Simulation summary

HSE06 on r2SCAN geometries gives an O atom (bonded to 3 In and 1 Zn; 3.86 Å from the defect) at interstitial H (charge +1; as a hydroxyl; nearest metals Zn at 2.4 Å, Ga at 2.5 Å, Ga at 2.5 Å, In at 2.6 Å and In at 3.0 Å) in underdense amorphous InGaZnO₄ of density 5.53 g/cm³ (remark: such values missed their lab check; a learned potential made the glass) a quadrupole coupling C_Q of ¹⁷O of -2.64 MHz. HSE06 on r2SCAN geometries predicts that an O atom (bonded to 3 Ga; 3.96 Å from the defect) at interstitial H (charge -1; as H on metal; nearest metals In at 1.8 Å, In at 2.6 Å, In at 3.2 Å, In at 3.4 Å and Ga at 3.4 Å) in amorphous In-Ga-Zn oxide (In:Ga:Zn = 1:2:1) (remark: such values missed their lab check; a learned potential made the glass; usually not the lowest form at this charge; the sign means little, as η is near 1) has a quadrupole coupling C_Q of ¹⁷O of -5.15 MHz. DFT (r2SCAN) predicts that an O atom (bonded to 1 In and 3 Zn; 3.99 Å from the defect) at interstitial H (charge -1; as a hydroxyl; nearest metals Zn at 2.5 Å, In at 2.6 Å, In at 2.6 Å, Ga at 2.7 Å and Zn at 2.9 Å) in amorphous In-Ga-Zn oxide (In:Ga:Zn = 5:1:6) (remark: such values missed their lab check; a learned potential made the glass; it may ionize in a larger cell; metals trap two of the electrons, and in HSE06 such forms are almost never as stable as charge +1) has a quadrupole coupling C_Q of ¹⁷O of -2.10 MHz and a field-gradient asymmetry η of 0.81. LAK on r2SCAN geometries predicts that an O atom (bonded to 2 In and 2 Zn at 2.02 to 2.19 Å) in In-Zn-O in the amorphous phase (In:Zn at. ratio 1:2) (defect-free, quenched sample 1) (remark: such values missed their lab check; a learned potential made the glass) has a quadrupole coupling C_Q of ¹⁷O of 1.77 MHz. HSE06 on r2SCAN geometries gives an O atom (bonded to 1 In, 1 Ga and 1 Zn; 2.62 Å from the defect) at an O vacancy holding two H (charge 0; as two H on metals; the missing O was bonded to 2 Ga and 1 Zn; nearest metals Ga at 1.9 Å, Ga at 2.0 Å, Zn at 2.2 Å, Ga at 3.1 Å and Ga at 3.2 Å) in amorphous In-Ga-Zn-O (In:Ga:Zn = 1:3:2) (remark: such values missed their lab check; a learned potential made the glass) a quadrupole coupling C_Q of ¹⁷O of 5.08 MHz. HSE06 on r2SCAN geometries predicts that an O atom (bonded to 2 In and 2 Zn; 3.83 Å from the defect) at interstitial H (charge -1; as H on metal; nearest metals Zn at 1.6 Å, In at 2.0 Å, In at 2.4 Å, Zn at 2.8 Å and Ga at 3.7 Å) in amorphous In-Ga-Zn-O (In:Ga:Zn = 2:1:1) (remark: such values missed their lab check; a learned potential made the glass; usually not the lowest form at this charge; includes a lasting rearrangement of the glass) has a quadrupole coupling C_Q of ¹⁷O of -2.88 MHz. DFT (r2SCAN) predicts that an O atom (of a hydroxyl; neighbours Ga at 1.89 Å (which has 4 O), In at 2.30 Å (6 O), In at 2.46 Å (5 O); H at 0.980 Å; 0.98 Å from the defect) at interstitial H (charge -1; as a hydroxyl; nearest metals Ga at 2.4 Å, In at 2.6 Å, In at 2.7 Å, Ga at 2.8 Å and Ga at 2.9 Å) in In-Ga-O in the amorphous phase (In:Ga at. ratio 1:1) (remark: such values missed their lab check; a learned potential made the glass; the structure isn't a minimum in HSE06; metals trap two of the electrons, and in HSE06 such forms are almost never as stable as charge +1; includes a lasting rearrangement of the glass; the sign means little, as η is near 1) has a quadrupole coupling C_Q of ¹⁷O of -5.02 MHz and a field-gradient asymmetry η of 0.90. HSE06 on r2SCAN geometries predicts that an O atom (bonded to 2 In and 1 Ga; 2.87 Å from the defect) at interstitial H (charge +1; as a hydroxyl; nearest metals Ga at 2.3 Å, Zn at 2.4 Å, Ga at 2.8 Å, In at 3.1 Å and Zn at 3.2 Å) in amorphous In-Ga-Zn oxide (In:Ga:Zn = 4:2:3) (remark: such values missed their lab check; a learned potential made the glass) has a quadrupole coupling C_Q of ¹⁷O of 3.48 MHz. LAK on r2SCAN geometries gives an O atom (bonded to 2 In, 1 Ga and 1 Zn; 2.62 Å from the defect) at interstitial H (charge -1; as H on metal; nearest metals Zn at 1.6 Å, Ga at 1.8 Å, In at 3.0 Å, Zn at 3.5 Å and In at 3.5 Å) in amorphous In-Ga-Zn-O (In:Ga:Zn = 2:1:2) (remark: such values missed their lab check; a learned potential made the glass; usually not the lowest form at this charge; includes a lasting rearrangement of the glass) a quadrupole coupling C_Q of ¹⁷O of 2.19 MHz. LAK on r2SCAN geometries predicts that an O atom (bonded to 2 In and 2 Zn at 1.97 to 2.19 Å) in amorphous In-Ga-Zn-O (In:Ga:Zn = 5:1:3) (defect-free, quenched sample 3) (remark: such values missed their lab check; a learned potential made the glass) has a quadrupole coupling C_Q of ¹⁷O of 1.37 MHz. HSE06 on r2SCAN geometries gives an O atom (bonded to 3 Ga; 3.83 Å from the defect) at interstitial H (charge -1; as H on metal; nearest metals Ga at 1.6 Å, Ga at 2.0 Å, Ga at 2.7 Å, Ga at 2.8 Å and Ga at 3.2 Å) in am-Ga₂O₃ (remark: such values missed their lab check; a learned potential made the glass; usually not the lowest form at this charge) a quadrupole coupling C_Q of ¹⁷O of 5.81 MHz. HSE06 on r2SCAN geometries gives an O atom (bonded to 1 Ga and 3 Zn; 3.65 Å from the defect) at an O vacancy holding two H (charge +2; as one H on metal and a hydroxyl; the missing O was bonded to 2 In and 2 Zn; nearest metals In at 2.0 Å, Zn at 2.5 Å, In at 2.8 Å, Zn at 3.1 Å and Zn at 3.5 Å) in amorphous In-Ga-Zn oxide (In:Ga:Zn = 1:1:2) (remark: such values missed their lab check; a learned potential made the glass) a quadrupole coupling C_Q of ¹⁷O of -3.78 MHz. DFT (r2SCAN) gives an O atom (bonded to 1 Ga and 3 Zn; 2.48 Å from the defect) at an O vacancy (charge 0; the missing O was bonded to 1 Ga and 3 Zn; nearest metals Zn at 1.5 Å, Zn at 1.6 Å, Zn at 1.9 Å, Ga at 2.6 Å and Zn at 3.1 Å) in amorphous In-Ga-Zn oxide (In:Ga:Zn = 1:3:6) (remark: such values missed their lab check; a learned potential made the glass; includes a lasting rearrangement of the glass; the sign means little, as η is near 1) a quadrupole coupling C_Q of ¹⁷O of 2.16 MHz and a field-gradient asymmetry η of 1. HSE06 on r2SCAN geometries gives an O atom (bonded to 3 In at 2.01 to 2.11 Å) in In-Ga-O in the amorphous phase (In:Ga at. ratio 3:1) (defect-free, quenched sample 2) (remark: such values missed their lab check; a learned potential made the glass; the sign means little, as η is near 1) a quadrupole coupling C_Q of ¹⁷O of 4.59 MHz. LAK on r2SCAN geometries predicts that an O atom (bonded to 3 In; to 3 In and 1 Zn without the defect; 3.21 Å from the defect) at interstitial H (charge +1; as a hydroxyl; nearest metals Zn at 2.5 Å, Zn at 2.7 Å, Ga at 2.8 Å, In at 2.8 Å and In at 2.9 Å) in amorphous In-Ga-Zn-O (In:Ga:Zn = 2:2:1) (remark: such values missed their lab check; a learned potential made the glass) has a quadrupole coupling C_Q of ¹⁷O of 4.17 MHz. DFT (r2SCAN) gives an O atom (bonded to 3 In; to 4 In without the defect; 2.96 Å from the defect) at interstitial H (charge -1; as a hydroxyl; nearest metals Zn at 2.4 Å, Zn at 2.4 Å, In at 2.6 Å, In at 2.7 Å and In at 2.9 Å) in amorphous In-Ga-Zn-O (In:Ga:Zn = 3:1:2) (remark: such values missed their lab check; a learned potential made the glass; the structure isn't a minimum in HSE06; it may ionize in a larger cell; metals trap two of the electrons, and in HSE06 such forms are almost never as stable as charge +1; includes a lasting rearrangement of the glass) a quadrupole coupling C_Q of ¹⁷O of 5.12 MHz and a field-gradient asymmetry η of 0.55. LAK on r2SCAN geometries predicts that an O atom (bonded to 4 Zn; 3.41 Å from the defect) at an O vacancy (charge 0; the missing O was bonded to 4 Zn; nearest metals Zn at 1.5 Å, Zn at 1.8 Å, Zn at 1.9 Å, Zn at 2.8 Å and Zn at 3.3 Å) in amorphous In-Ga-Zn-O (In:Ga:Zn = 1:1:4) (remark: such values missed their lab check; a learned potential made the glass) has a quadrupole coupling C_Q of ¹⁷O of -2.65 MHz. LAK on r2SCAN geometries gives an O atom (bonded to 1 In and 3 Zn; 3.37 Å from the defect) at interstitial H (charge +1; as a hydroxyl; nearest metals Zn at 2.1 Å, Zn at 2.4 Å, In at 2.6 Å, In at 2.7 Å and Zn at 2.7 Å) in amorphous In-Zn oxide (In:Zn = 1:3) (remark: such values missed their lab check; a learned potential made the glass; includes a lasting rearrangement of the glass) a quadrupole coupling C_Q of ¹⁷O of -2.04 MHz. HSE06 on r2SCAN geometries gives an O atom (bonded to 2 In and 1 Ga; 3.92 Å from the defect) at an O vacancy holding one H (charge +1; as H on metal; the missing O was bonded to 1 In and 2 Ga; nearest metals Ga at 1.7 Å, Ga at 1.9 Å, In at 2.2 Å, Ga at 3.4 Å and In at 3.4 Å) in amorphous In-Ga-Zn-O (In:Ga:Zn = 1:4:1) (remark: such values missed their lab check; a learned potential made the glass) a quadrupole coupling C_Q of ¹⁷O of 4.79 MHz.